Calculations on TaZrScO₆ (P4₂nm) with HISS+SOC yield a computed band gap of 5.76 eV.

With r²SCAN+D3(BJ), we obtain for an ultrathin sheet of silicon(IV) selenide (P4̄m2) (thickness of 3 layers) an effective mass of electrons of 0.25 m₀.

With r²SCAN+D3(BJ), we obtain for W substituting for Zr in GaRhRuZr (F4̄3m) (site fraction 1/8) a D(E) averaged from about 0.4 eV below to about 0.4 eV above EF of 0.398 states/eV per atom.

With DFT-HSE06, we obtain for Mo₄WNb₂Ta (P2/m) a computed band gap of 0.00 eV.